Calculations on atomic O adsorbate on non-crystalline Ta₂O₅ with 4.7 OH per nm² (at an adsorbate coverage of 0.79 per square nanometre) with r²SCAN+rVV10 (remark: one small patch, and a learned potential made the glass; the surface is metastable, as it has a lower form; a bond of the surface opens) yield a net atoms-in-molecules (Bader) charge on the adsorbate of -0.54 e, an adsorption-induced change in vacuum level, ΔE_vac of 0.24 eV and an adsorbate magnetic moment, Hirshfeld spin analysis, magnitude of 0.00 μB.
Calculations on a polar o-phase (Pca21) HfO₂ (111) film with 5 layers of metal ions and vacuum on both sides (bulk P along [001], 4 surface oxygen per face per 45 Å² cell replaced, each by 2 fluorine atoms) with r²SCAN+rVV10 (remark: not checked against measurements) yield a cation interlayer relaxation Δd_1,2 vs. bulk (counted from the P+ surface) of 8.3 %, a cation interlayer relaxation Δd_2,3 vs. bulk (counted from the P+ surface) of 0.2 %, a cation interlayer relaxation Δd_3,4 vs. bulk (counted from the P+ surface) of 1.4 % and a cation interlayer relaxation Δd_4,5 vs. bulk (counted from the P+ surface) of 13.7 %.
Calculations on the reaction Hf(OtBu)4 → C16H35HfO4* + H* (by C-H scission; Hf(OtBu)4 = tetrakis(tert-butoxo)hafnium) at a full inhibitor layer of butanethiol (bound by BuSH → C4H9* + S* + ½ H2; 2.7 per nm²) on pristine W(110) (surface cell area 1.48 nm²) with r²SCAN+rVV10 (remark: an unconfirmed saddle; the inhibitors move aside, over an unknown barrier) yield an atoms-in-molecules (AIM) charge of the reacting W atom at the transition state of 0.38 e, an atoms-in-molecules (AIM) charge of the reacting C atom at the transition state of -0.28 e and an atoms-in-molecules (AIM) charge of the reacting H atom at the transition state of -0.21 e.
With B3LYP-D4/C-PCM with no outer waters, we obtain for [Ni(C₂H₄N₄)(H₂O)₅]²⁺(aq) (octahedral, triplet, ligand bound by 1 ring N, protonated at ring N; ligand, in any protonation state: 3-amino-1,2,4-triazole) a d(Ni–N_ring) of 2.046 Å, a length of the shortest Ni–OH₂ bond of 2.100 Å and a largest Ni–O_w bond distance of 2.114 Å.
Calculations on interstitial Li in wurtzite ZnO (P63mc) (charge +1) with HSE06 yield a 4th to 6th shortest Li–O interatomic distance of 2.63 Å and a k_stretch(Li–O) for the 4th–6th nearest O of -1.0 eV/Å².
Calculations on an O atom (bonded to 1 In and 3 Zn; 3.92 Å from the defect) at an O vacancy (charge 0; the missing O was bonded to 1 In and 3 Zn; nearest metals In at 1.4 Å, Zn at 1.7 Å, Zn at 2.1 Å, Zn at 2.4 Å and Ga at 3.7 Å) in amorphous InGaZnO4 (cooled at 270 K/ps) with LAK on r²SCAN geometries (remark: such values missed their lab check; a learned potential made the glass) yield a ¹⁷O quadrupolar coupling constant C_Q of 2.64 MHz.
Calculations on the reaction ZrH* + 3 F* → Zr vacancy + ZrHF3(g) at a top Zr atom (originally bonded to already come out onto the surface, 6.4 Å from its site, and has 6 F) on m-ZrO₂(1̄11) fluorinated to 18.0 F per nm² (with surface reconstruction, 1.33 nm² surface cell) with ωB97M-V//r²SCAN+rVV10 (remark: not checked against measurements; includes a rearrangement of the surface; the surface has many rebuilt forms, and lower ones may exist; the surface is metastable, as it has a lower form) yield an energy change on desorption of the etch product of 2.61 eV.
Calculations on nitrogen substituting for oxygen together with added hydrogen near the amorphous Al₂O₃/amorphous InGaZnO₄ interface (d_int = 2.5 Å (in a-InGaZnO₄, from interface #1)) with r2SCAN (remark: one site in one model; not checked against measurements) yield an E_b(H) at constant q = 0 (vs. free H atom, E_b > 0 means bound) of 4.49 eV and an energy required to remove the H atom to a free atom, with the Fermi level at the CBM of amorphous InGaZnO₄ of 3.85 eV.
With r2SCAN, we obtain for the Σ9 (114)[1-10] symmetric tilt grain boundary in fcc Au (remark: not checked against measurements; a lower structure may exist; the work of separation may be too high; may not be converged; may depend on the cell's size) an ideal work of separation of 1.83 J/m2.
With rev-vdW-DF2, we obtain for HCl(ads) on (Al,Sc)-terminated Al₃Sc(111) with Cl preadsorbed at 8.6 nm⁻² (supercell area of 1.16 nm²) a r(Cl–H) within the adsorbate of 1.30 Å.
With detailed balance with unit sticking on r²SCAN+rVV10//rev-vdW-DF2, we obtain for HF adsorbed on the Al/Co-terminated CoAl(110) surface (remark: the same calculation in rev-vdW-DF2 missed its lab check on binding energies; the slab's lower magnetic state isn't used) a log10 of the desorption rate constant in s⁻¹ at 200 °C of 11.4, a log10 of the desorption rate constant in s⁻¹ at 300 °C of 11.7 and a log10 of the desorption rate constant in s⁻¹ at 400 °C of 12.0.
Calculations on gaseous Ti(SMe)4⁺ (doublet, rearranged, cation of: tetrakis(methanethiolato)titanium) with ωB97X-D3(BJ) yield a Ti partial atomic charge (Hirshfeld) of 0.32 e and a Hirshfeld atomic spin population of titanium of -0.06.
Calculations on MoO2Cl2 adsorbed on a full inhibitor layer of ethanol (bound by EtOH → C2H5O* + ½ H2; 5.4 per nm²) on bare Co(0001) (1.47 nm² cell) with optB88-vdW//r²SCAN+rVV10 (remark: not checked against measurements; it binds more strongly between the inhibitors; the adsorbed precursor is ionized, so this holds only at about one per cell) yield an energy change on adsorption of the intact molecule (negative if bound) of -0.87 eV.
Calculations on the reaction Cu(acac)2* → Cu(CH3C(O)CHC(CH2)O)(acac)* + H* on Al-terminated θ-CuAl2(001) precovered with 5.5 CH3 per nm² (1.83 nm² cell, acac: acetylacetonate) with harmonic transition-state theory on r²SCAN+rVV10//rev-vdW-DF2 (remark: the same calculation in rev-vdW-DF2 missed its lab check on clean surfaces' barriers; a bond is so stretched that an adsorbate may be little more than its pieces; the layer rearranges into a higher form than its reference, and a lower one may exist; the surface itself rearranges; may be too fast, as any rise to the separated fragments isn't counted) yield a log10(k_f/s⁻¹) at 200 °C of 2.8, a log10(k_f/s⁻¹) at 300 °C of 4.6 and a log10(k_f/s⁻¹) at 400 °C of 5.8.
Calculations on the reaction Ru(tmm)(CO)3 → C7H5O3Ru* + H* (by C-H scission; Ru(tmm)(CO)3 = tricarbonyl(trimethylenemethane)ruthenium) at a full inhibitor layer of trimethoxy(propyl)silane (bound by Si(nPr)(OMe)3 → SiC5H13O2* + CH2O* + ½ H2; 2.0 per nm²) on bare Mo(110) (1.54 nm² cell) with optB88-vdW//r²SCAN+rVV10 (remark: not checked against measurements; an unconfirmed saddle) yield an E_TS − E(separated reactants) of 0.36 eV, an activation barrier relative to the adsorbed state of 1.21 eV and an inhibitor-induced shift in transition-state energy (inhibited minus uninhibited surface, each at its best site) of 4.65 eV.
With ωB97M-V/SMD//B3LYP-D4 with no outer waters, we obtain for the substitution step from [MoO₂(C₃H₃O₄)(OH)(H₂O)] + C₃H₄O₄ to [MoO₂(C₃H₃O₄)₂(H₂O)] + H₂O in water (ligand, in any protonation state: malonate) (remark: not checked against measurements, and ωB97M-V/SMD's mean absolute error on binding constants is 8.1 log units) a log K_eq at 25 °C of -2.0 and a Δ_rG° at 25 °C of 11.2 kJ/mol.